S-substituted wurtzite ZnO(10-10) (8.9 O per nm² replaced, starting from the bare surface), reaction O(surface) + 1/2 S2(g) → S(surface) + 1/2 O2(g), 1.34 nm² slab cell
functional: RPBE//r2SCAN+rVV10
remark: not checked against measurements; a rebuilt layer, which a real surface needn't reach
mean energy change of the reaction on going from zero to this coverage: 0.70 eV

initially bare Si(100), with buckled dimers (p(2×2)), after adsorbing 10.2 Cl per nm², reaction 1/2 Cl2(g) → Cl(surface), 1.18 nm² cell
functional: r2SCAN+rVV10
remark: this method missed its lab check on metals; a rebuilt layer, which a real surface needn't reach
mean energy change of the reaction on going from zero to this coverage: -2.38 eV
mean reaction energy between 8.5 nm⁻² and this coverage: -1.92 eV

rearranged fluorinated (110)-oriented rutile TiO2 surface with terminal and bridging F species, after adsorption of 7.0 × 10¹⁴ HF molecules/cm², reaction HF(g) → HF(surface, split or whole), 1.15 nm² slab cell
functional: HSE06//r2SCAN+rVV10
remark: not checked against measurements; a rebuilt layer, which a real surface needn't reach; sensitive to the slab's thickness
mean energy change of the reaction on going from zero to this coverage: -0.77 eV
mean reaction energy between 5.2 nm⁻² and this coverage: -0.51 eV

TiN(111), with a full layer of O in the places of the next N, after adsorbing 3.2 F per nm², reaction HF(g) → F(surface) + 1/2 H2(g), 0.93 nm² slab cell
functional: rev-vdW-DF2//r2SCAN+rVV10
remark: not checked against measurements; a rebuilt layer, which a real surface needn't reach
mean energy change of the reaction on going from zero to this coverage: -1.21 eV

rearranged OH-bearing amorphous SiO2 slab with 0.7 F atoms per nm² in place of OH, reaction OH(surface) + HF(g) → F(surface) + H2O(g), 1.45 nm² slab cell
functional: r2SCAN+rVV10
remark: not checked against measurements; one patch of a glass that a learned potential made
mean energy change of the reaction on going from zero to this coverage: -0.38 eV

clean W(110) surface after uptake of 28.3 O atoms/nm², reaction 1/2 O2(g) → O(surface), 0.85 nm² slab cell
functional: RPBE//r2SCAN+rVV10
remark: r2SCAN+rVV10 missed its lab check; a rebuilt layer, which a real surface needn't reach
mean energy change of the reaction on going from zero to this coverage: -2.90 eV
mean reaction energy between 21.2 nm⁻² and this coverage: -2.58 eV

clean Ru(0001) surface after uptake of 5.3 H atoms/nm², reaction 1/2 H2(g) → H(surface), 0.76 nm² slab cell
functional: rev-vdW-DF2//r2SCAN+rVV10
remark: r2SCAN+rVV10 missed its lab check
mean energy change of the reaction on going from zero to this coverage: -0.60 eV
mean reaction energy between 4.0 nm⁻² and this coverage: -0.57 eV

clean Ir(111) surface after uptake of 1.3 S atoms/nm², reaction 1/2 S2(g) → S(surface), 0.76 nm² slab cell
functional: rev-vdW-DF2//r2SCAN+rVV10
remark: r2SCAN+rVV10 missed its lab check
mean energy change of the reaction on going from zero to this coverage: -3.11 eV

initially clean α-Al2O3(0001) surface with 0.7 O atoms per nm² each replaced by 2 Br, reaction O(surface) + 2 HBr(g) → 2 Br(surface) + H2O(g), 1.37 nm² slab cell
functional: rev-vdW-DF2//r2SCAN+rVV10
remark: not checked against measurements
mean energy change of the reaction on going from zero to this coverage: -1.67 eV

clean Ni(100) surface after uptake of 8.3 S atoms/nm², reaction S(g) → S(surface), 0.96 nm² slab cell
functional: rev-vdW-DF2//r2SCAN+rVV10
remark: r2SCAN+rVV10 missed its lab check; its electronic state is in doubt
mean energy change of the reaction on going from zero to this coverage: -5.60 eV

clean Al(110) surface after uptake of 4.4 Cl atoms/nm², reaction 1/2 Cl2(g) → Cl(surface), 0.90 nm² slab cell
functional: rev-vdW-DF2//r2SCAN+rVV10
remark: r2SCAN+rVV10 missed its lab check
mean energy change of the reaction on going from zero to this coverage: -2.31 eV
mean reaction energy between 2.2 nm⁻² and this coverage: -2.26 eV

rearranged OH-bearing amorphous InGaZnO4 slab with 6.9 Cl atoms per nm² in place of OH, reaction OH(surface) + 1/2 Cl2(g) → Cl(surface) + 1/2 O2(g) + 1/2 H2(g), 1.16 nm² slab cell
functional: HSE06//r2SCAN+rVV10
remark: not checked against measurements; a rebuilt layer, which a real surface needn't reach; one patch of a glass that a learned potential made
mean energy change of the reaction on going from zero to this coverage: 1.27 eV